Computed values

With DFT (LDA), we obtain for PtAg3 (Cmmm) (remark: doubtful) a density ρ of 13.84 g/cc.